Computed values

formula  symmetry  system  theory  remark  charge-state transition level (-/3-) referenced to the VBM [eV]  pressure dependence of the (-1/-3) level above E_V, d(E_T − E_V)/dP [meV/GPa]  pressure coefficient of E_C − ε(-1/-3) [meV/GPa]
polar orthorhombic HfO₂  Pca2₁  Sr_Hf-F_O pair, most stable configuration of each charge state  DD-r2SCAN  not checked against measurements  6.22  10  1